At the r²SCAN level, an As<sub>In</sub> center in bixbyite In<sub>2</sub>O<sub>3</sub> (charge state +2, at the In site with 6 O neighbors at 2.18 Å) (remark: such values missed their lab check, which had only other elements) shows an In 3d ΔBE (initial state, defective minus perfect crystal, 6-atom average at 3.3 Å from the defect center) of 0.86 eV and an In 3d ΔBE (initial state, defective minus perfect crystal, 3-atom average at 3.8 Å from the defect center) of 0.71 eV.